DFT results

Cd5ZnSeS3Te2 [Cm], -3% biaxial strain in the (010) plane, other dimensions held by PET-OMAD-S (machine-learned potential) → lowest optical-branch frequency at the BZ center (negative for an imaginary mode) 22.28 cm⁻¹
tetragonal LaCu2Ga2 [I4/mmm, no. 139] by HSE06 → lowest optical-branch frequency at the BZ center (negative for an imaginary mode) 44.82 cm⁻¹
rhombohedral KLaS2 (potassium lanthanum sulfide) [R-3m, no. 166] by r2SCAN → lowest optical-branch frequency at the BZ center (negative for an imaginary mode) 95.44 cm⁻¹, ε_∞ (isotropic average) 4.350, n_avg (long-wavelength limit, mean over directions) 2.086, birefringence Δn (n_e − n_o) -0.264
trigonal RbNaPdC2 [P3m1, no. 156] by PBEsol → lowest optical-branch frequency at the BZ center (negative for an imaginary mode) 46.06 cm⁻¹
tetragonal LuScTi4Co6 [I4/mmm, no. 139] by r2SCAN → lowest optical-branch frequency at the BZ center (negative for an imaginary mode) 95.43 cm⁻¹
trigonal HfV2SiC4 [P3m1, no. 156] by r2SCAN → lowest optical-branch frequency at the BZ center (negative for an imaginary mode) 75.40 cm⁻¹
orthorhombic TiGeO4 [Cmmm, no. 65], at 10 gigapascals by PBEsol → lowest optical-branch frequency at the BZ center (negative for an imaginary mode) 110.4 cm⁻¹, average κ_L at 300 K 26.22 W m-1 K-1, isotropic average of the lattice thermal conductivity tensor at 300 K in the absence of isotopic disorder 26.82 W m-1 K-1
tetragonal Ba2Lu2O5 [P4/mmm, no. 123] by r2SCAN+D4 → lowest optical-branch frequency at the BZ center (negative for an imaginary mode) 10.52 cm⁻¹, ε_∞ (isotropic average) 4.026, n_avg (long-wavelength limit, mean over directions) 2.006, birefringence Δn (n_e − n_o) 0.034
NbS2Cl2 [C2/m] by r2SCAN+D3(BJ) → lowest optical-branch frequency at the BZ center (negative for an imaginary mode) 94.12 cm⁻¹
tetragonal V2In [I4/mmm, no. 139], -2% (001) biaxial strain by PBEsol → lowest optical-branch frequency at the BZ center (negative for an imaginary mode) 165.2 cm⁻¹
tetragonal Ba2IrO4 [I4/mmm, no. 139], -1% (110) biaxial strain by PET-MAD-S 1.6 (machine-learned potential) → lowest optical-branch frequency at the BZ center (negative for an imaginary mode) 98.22 cm⁻¹
orthorhombic ordered ZnSe0.75Te0.25 [Pmm2, no. 25], strained +5.4% in shear between [100] and [001] by r2SCAN+rVV10 → lowest optical-branch frequency at the BZ center (negative for an imaginary mode) 52.21 cm⁻¹